## sulphur (space group I4/mmm), 2 GPa
optPBE-vdW results
density of electronic states g(E) within roughly 0.2 eV on either side of the Fermi level: 0.338 states/eV per atom
mean Fermi velocity ⟨vF⟩: 8.506 10⁵ m/s